Q: What does DFT-HSE06 give for monoclinic SiO$_2$ (C2/m, #12)?
A: The shortest distance between silicon and a neighbouring atom is 1.760 Å.